{"compound": "TiCl4 on F-passivated α-Al2O3(0001) with 5.1 terminal and 5.1 bridging F per nm²", "system": "coverage 0.73 per nm², intact", "method": "r2SCAN+rVV10", "deformation energy of the surface [eV]": 1.51, "deformation energy of the adsorbate [eV]": 1.15, "interaction energy of the deformed adsorbate and surface [eV]": -3.53, "nonlocal dispersion term of the adsorption energy [eV]": -0.36, "zero-point energy change on adsorption [eV]": 0.03, "highest harmonic wavenumber of the adsorbate [cm-1]": 526}
{"compound": "clean TiN(100)", "system": "reaction SiMe2(tBu)(NMe2) → C8H20NSi* + H* (by C-H scission, with the H going to the surface's N; SiMe2(tBu)(NMe2) = (tert-butyl)(dimethylamino)dimethylsilane), 1.16 nm² cell", "method": "optB88-vdW//r2SCAN+rVV10", "remark": "r2SCAN+rVV10 missed its lab check on barriers", "activation barrier (from the adsorbed state) [eV]": 1.20, "transition-state energy (relative to the separated reactants) [eV]": 0.14}
{"compound": "B(OH)F-OSi(OH)3 + HF reaction in water (B–O cleavage, borosilicate glass cluster model)", "system": "3 further explicit waters, etchant at 1 mol/L, associative path", "method": "ωB97M-V/SMD//B3LYP-D4", "remark": "this method missed its lab check", "Gibbs energy of the reactant complex relative to the separated reactants (25 °C) [kJ/mol]": 21.4, "Gibbs energy of the first transition state relative to the separated reactants (B-F forms and H transfer, 25 °C) [kJ/mol]": 32.9, "Gibbs energy of the first intermediate relative to the separated reactants (adduct, 25 °C) [kJ/mol]": -9.2, "Gibbs energy of the second intermediate relative to the separated reactants (adduct, 25 °C) [kJ/mol]": 8.2, "Gibbs energy of the third transition state relative to the separated reactants (B-O breaks, 25 °C) [kJ/mol]": 24.9, "Gibbs energy of the product complex relative to the separated reactants (25 °C) [kJ/mol]": 2.6}
{"compound": "SiF4/r-TiO2(110) (clean)", "system": "coverage 0.87 per nm², intact", "method": "RPBE-D3//r2SCAN+rVV10", "remark": "not checked against measurements; depends on the slab's thickness; at best metastable, as a reacted form is lower in r2SCAN+rVV10", "adsorption energy (negative if bound) [eV]": -0.41}
{"compound": "gaseous IrF2Cl", "system": "name: chlorodifluoroiridium", "method": "binary-encounter-Bethe (BEB) theory on Hartree-Fock orbitals with an ωB97M-V threshold", "remark": "not checked against measurements; Hartree-Fock's electronic state may differ from DFT's", "total electron-impact ionization cross section at 12 eV [Å²]": 0.0664, "total electron-impact ionization cross section at 15 eV [Å²]": 0.606, "total electron-impact ionization cross section at 20 eV [Å²]": 2.19, "total electron-impact ionization cross section at 30 eV [Å²]": 5.14, "total electron-impact ionization cross section at 50 eV [Å²]": 7.97, "total electron-impact ionization cross section at 70 eV [Å²]": 8.91}
{"compound": "one Li atom on free-standing 1L 1H-MoS2 with a 21.8°-misoriented 5-7 tilt boundary with S-S bonds", "method": "rev-vdW-DF2 on r2SCAN+rVV10 geometries", "remark": "the same calculation in r2SCAN+rVV10 missed its lab check", "binding energy (at its deepest site, against the free atom, positive if bound) [eV]": 2.78, "energy relative to the free atom (at the transition state for passing through) [eV]": -1.88, "energy relative to an adatom on the pristine sheet (at its deepest site) [eV]": -1.06, "energy relative to an adatom on the pristine sheet (at the transition state for passing through) [eV]": -0.15}
{"compound": "Σ31 (651)[-111] symmetric tilt grain boundary in bcc Nb", "method": "PBEsol + Landauer transport", "remark": "the same calculation in r2SCAN missed its lab check; may depend on the cell's size", "specific resistance [fΩ m²]": 0.466, "mean electron reflection probability [%]": 46.8, "Landauer conductance per area [×10¹⁵ S/m²]": 1.005}
{"compound": "interstitial O in amorphous Ga-Zn-O with an Ga/Zn atomic ratio of 2/1", "system": "at a site where it rests at charge 0 as a peroxide ion, with O bonded to Ga at 2.06 Å, Ga at 2.22 Å, and O bonded to Ga at 1.95 Å, Ga at 2.08 Å, Fermi level at the conduction band minimum, against ½O2", "method": "DD-PBE0", "remark": "a learned potential made the glass; not checked against measurements, and a related check on crystals missed; a single hole may be bound too weakly; one site in one model", "formation energy (charge -1) [eV]": -0.50}
{"compound": "amorphous InGaO_x (In/Ga = 1/2)", "system": "Ga atom (bonded to 5 O at 1.89 to 2.00 Å), defect-free, quenched sample 1", "method": "r2SCAN with semicore states", "remark": "such values missed their lab check; a learned potential made the glass", "quadrupole coupling C_Q of ⁷¹Ga [MHz]": 22.1}
{"compound": "gas-phase reaction Ru(dmbd)(CO)3 → Ru(CO)3 + dmbd", "system": "dmbd: 2,3-dimethylbutadiene", "method": "a collision-limit estimate on ωB97M(2)//PBE0-D3(BJ)", "remark": "not checked against measurements", "log10 of an upper bound on the high-pressure rate constant in s⁻¹ (200 °C)": -13.9, "log10 of an upper bound on the high-pressure rate constant in s⁻¹ (300 °C)": -7.9, "log10 of an upper bound on the high-pressure rate constant in s⁻¹ (400 °C)": -3.8}
{"compound": "Al-Al contact between fcc (111) faces with interfacial O at 14.5 at/nm²", "system": "listed from the bottom up, close-packed rows parallel, the two leads twinned", "method": "LAK + Landauer transport", "remark": "the same calculation in r2SCAN missed its lab check on sharp joins of pure metals; an idealized interface", "specific resistance [fΩ m²]": 9.65, "mean electron reflection probability [%]": 93.0, "Landauer conductance per area [×10¹⁵ S/m²]": 0.09635}
{"compound": "dissociative electron attachment to gas-phase PtOF yielding O⁻ and PtF", "method": "r2SCAN-D4//ωB97X-D3(BJ)", "remark": "not checked against measurements; a ground state's spin is unsure", "thermochemical threshold energy at 0 K [eV]": 3.43}
{"compound": "amorphous SiCN:H dielectric whose H atomic fraction is 39% (represented by Si36N22C28H54)", "system": "one H2O molecule, at one cell's lowest site, centred 2.33 Å from the nearest atom of the undisturbed glass, closest contact H to N 1.98 Å", "method": "r2SCAN on r2SCAN+rVV10 geometries", "remark": "not checked against measurements; the glass is a bond-switching model; for the intact gas, which may also react with the glass", "solution energy (from the free gas, negative if bound) [eV]": -0.40}
{"compound": "(21-30)-oriented 180° domain wall in MgTe with the wurtzite structure", "system": "an IDB* with a kink every 2½ cells, whose step moves those kinks, at -3% biaxial strain across the polar axis", "method": "HSE06 on r2SCAN+rVV10 geometries", "remark": "not checked against measurements", "wall energy [mJ/m²]": 92.5, "barrier for the whole wall to move one step [mJ/m²]": 67.9}
{"compound": "amorphous In-Ga-Zn oxide (In:Ga:Zn = 1:4:1)", "system": "Ga atom (bonded to 5 O; 3.81 Å from the defect) at interstitial H (charge +1; as a hydroxyl; nearest metals Ga at 2.3 Å, Zn at 2.5 Å, Ga at 2.5 Å, Ga at 2.5 Å and Zn at 2.8 Å)", "method": "r2SCAN", "remark": "such values missed their lab check; a learned potential made the glass", "quadrupole coupling C_Q of ⁷¹Ga [MHz]": 9.1, "field-gradient asymmetry η": 0.84}
{"compound": "Cu_2 on Si(100)-(2×1) fully terminated by F at one F per dimer atom", "system": "lowest form found, including any reaction with the surface", "method": "r2SCAN+rVV10", "remark": "this method missed its lab check; an atom lies within the surface; includes the cost of raising sunken adatoms to the surface; it reacts with the surface, and a lower structure may well be missing", "binding energy per atom against isolated adatoms (positive if bound) [eV]": 0.34}
{"compound": "gas-phase dissociation Ru(allyl)2 → Ru(allyl) + allyl", "method": "CCSD(T)//ωB97X-D3(BJ)", "remark": "not checked against measurements; a ground state's spin is unsure", "bond dissociation energy at 0 K [eV]": 3.38}
{"compound": "Bi adatom on free-standing 1L 1H-MoTe2 with one V_Mo point defect", "system": "at its deepest site", "method": "r2SCAN+rVV10", "distance from the sheet's mid-plane [Å]": 0.00, "Bader charge of Bi [e]": 0.77, "Hirshfeld moment of Bi [μB]": 0.00, "net spin moment [μB]": 1, "shortest Bi-Te distance [Å]": 2.97}
{"compound": "short-circuited capacitor of tetragonal P4mm PbTiO3(001) with TiN(001) electrodes", "system": "16 cation planes thick, ending in TiO2 below and PbO above, rock-salt TiN strained to fit the film, abrupt single-domain model, polarized away from the top interface", "method": "PBEsol on r2SCAN+rVV10 geometries", "remark": "the same calculation in HSE06 missed its lab check; the electrode is strained by up to 8.1%; sensitive to the k-mesh; carriers spilled into the film in r2SCAN+rVV10, so barriers and fields reflect a pinned band edge, not the interface", "electron barrier (interface that the polarization points away from) [eV]": -0.12, "electron barrier (interface that the polarization points toward) [eV]": -0.35, "hole barrier (interface that the polarization points away from) [eV]": 1.76, "hole barrier (interface that the polarization points toward) [eV]": 1.99}
{"compound": "single Cu adatom on a pseudomorphic Cu monolayer on Ru(0001)", "method": "transition-state theory on r2SCAN+rVV10", "remark": "not checked against measurements; the added element's arrangement is assumed; only a scale, as the barrier is under 3 kT", "rate per path of hopping in the easiest direction (100 °C) [s⁻¹]": 1.6e+11, "rate per path of hopping in the easiest direction (250 °C) [s⁻¹]": 3.4e+11, "rate per path of hopping in the easiest direction (400 °C) [s⁻¹]": 5.1e+11}
{"compound": "tetragonal (P42/nmc) Hf0.5Zr0.5O2 with Gd on 12.5% of the cation sites and compensating vacancies on 3.12% of the O sites", "system": "clamped to the polar phase's (001) plane at -2% biaxial strain, in its own lowest orientation, one quasi-random Hf14Zr14Gd4O62 cell", "method": "r2SCAN+rVV10", "remark": "the tetragonal cell is distorted, and is tetragonal only on average; nearer to cubic than to tetragonal", "effective coordination number of Gd": 7.4, "mean bond length of Gd [Å]": 2.335, "effective coordination number of Hf": 6.6, "mean bond length of Hf [Å]": 2.122, "effective coordination number of Zr": 6.9, "mean bond length of Zr [Å]": 2.153}
{"compound": "imidazole adsorbed on bare W(110)", "system": "coverage 0.88 per nm², intact", "method": "rev-vdW-DF2", "shortest bond from adsorbate C to surface W [Å]": 2.17}
{"compound": "substitutional Cl at the O site in a-InGaZnO with In:Ga:Zn = 2:1:1", "system": "at an O site originally bonded to Ga at 1.83 Å, Ga at 1.84 Å, Zn at 2.03 Å, Fermi level at the conduction band minimum, against ½Cl2 and ½O2", "method": "HSE06", "remark": "a learned potential made the glass; not checked against measurements; one site in one model", "formation energy (charge +1) [eV]": 2.14, "formation energy (charge -1) [eV]": 3.81}
{"compound": "reaction of adsorbed N(CH3)2 with adsorbed CH3OH to form adsorbed HN(CH3)2 and CH3O on Mo(111)", "method": "r2SCAN+rVV10//rev-vdW-DF2", "remark": "not checked against measurements", "reaction energy (each species adsorbed separately) [eV]": -0.49}